[HSE06 hybrid DFT] Al3Pt5 in Pbam, no. 55, Au replacing Pt (Au_{Pt}) (next to 5 Al and 7 Pt), 1 in 20: energy of substitution = 1.3 eV
[r2SCAN meta-GGA] Pd3PtTe8 in P-3m1, no. 164, Fe replacing Pd (Fe_{Pd}) (site 2 of 2), 1 in 9: energy of substitution = 1.3 eV
[DFT-LDA] Ba2O6SnTi in Fm-3m, no. 225, K replacing Ba (K_{Ba}), 1 in 8: energy of substitution = 4.6 eV
[GGA-PBEsol] Y2MnS4 in Cmc21, As substituting for S (site 4 of 4), 1 in 16 (remark: not the ground state): energy of substitution = 2.4 eV
[HSE06 hybrid DFT] BiYZr in I4/mmm, no. 139, Sn replacing Bi (Sn_{Bi}), 1 in 10 (remark: doubtful: it includes the strain energy of another functional's geometry): energy of substitution = 0.1 eV
[GGA-PBEsol] Al4InP5 in I-4m2, no. 119, Ge replacing In (Ge_{In}), 1 in 5: energy of substitution = 1.1 eV
[HSE06 hybrid DFT] PRuTa in Pnma, no. 62, Cr replacing Ru (Cr_{Ru}), 1 in 8 (remark: doubtful: the cell isn't fully relaxed): energy of substitution = 2.0 eV
[r2SCAN meta-GGA] Y2IrRh3Ge4 in C222, Si substituting for Ge (next to 1 Ge and 4 Rh), 1 in 12: energy of substitution = -0.6 eV
[r2SCAN meta-GGA] AuCu2Zn in I4/mmm, no. 139, In replacing Au (In_{Au}), 1 in 8 (remark: doubtful): energy of substitution = 0.6 eV
[HSE06 hybrid DFT] P2SiZr in P1, no. 1, Te replacing P (Te_{P}) (next to 1 Si), 1 in 14: energy of substitution = 1.8 eV
[DFT-LDA] HInK in R-3m, no. 166, Ba replacing K (Ba_{K}), 1 in 8 (remark: doubtful: it includes the strain energy of another functional's geometry): energy of substitution = -0.3 eV
[HSE06 hybrid DFT] AgScSe2 in R3m, no. 160, As replacing Se (As_{Se}) (6-fold site), 1 in 14 (remark: doubtful: the run may have ended in a false, metastable or unconverged electronic or spin state): energy of substitution = 2.1 eV
[AM05] InN in F-43m, Ru substituting for In, 1 in 16 (remark: doubtful: it includes the strain energy of another functional's geometry): energy of substitution = 2.4 eV
[r2SCAN meta-GGA] Hf2N6TiZr3 in C2/m, no. 12, Sc replacing Hf (Sc_{Hf}), 1 in 6: energy of substitution = -0.8 eV
[r2SCAN meta-GGA] L12 GeNi3 in Pm-3m, no. 221, Si replacing Ge (Si_{Ge}), 1 in 8: energy of substitution = -0.7 eV
[HSE06 hybrid DFT] MoN in P6_3/mmc, no. 194, Ge replacing Mo (Ge_{Mo}) (site 1 of 2), 1 in 16 (remark: doubtful: it includes the strain energy of another functional's geometry): energy of substitution = 3.3 eV
[r2SCAN-L] O4Sr5 in I4/m, no. 87, Ba replacing Sr (Ba_{Sr}) (5-fold site), 1 in 20 (remark: doubtful: it includes the strain energy of another functional's geometry): energy of substitution = 0.5 eV
[r2SCAN meta-GGA] Fe7Co2 in P-3m1, Al substituting for Fe (next to 4 Co and 4 Fe), 1 in 28 (remark: doubtful): energy of substitution = -0.5 eV
[r2SCAN meta-GGA] MgP2Pd5Sr in P4/mmm, no. 123, As replacing P (As_{P}), 1 in 8: energy of substitution = 0.4 eV
[HSE06 hybrid DFT] Ge2Pt4Sr3 in C2/m, no. 12, K replacing Sr (K_{Sr}) (12-fold site), 1 in 9: energy of substitution = 1.9 eV
[r2SCAN meta-GGA] GeSi in Cm, no. 8, Mn replacing Si (Mn_{Si}) (next to 3 Ge and 1 Si), 1 in 18: energy of substitution = 1.6 eV
[mBEEF] C6Ta3Ti2V in P-1, no. 2, Hf replacing Ta (Hf_{Ta}) (site 2 of 2), 1 in 6 (remark: doubtful: it includes the strain energy of another functional's geometry): energy of substitution = -0.7 eV
[HSE06 hybrid DFT] L12 Cu3Pd in Pm-3m, no. 221, Y replacing Pd (Y_{Pd}), 1 in 8: energy of substitution = 1.0 eV
[r2SCAN+SOC] Sc5ZrRh6 in C2/m, Ag substituting for Rh (next to 6 Sc and 2 Zr), 1 in 18 (remark: doubtful: it includes the strain energy of another functional's geometry): energy of substitution = 1.9 eV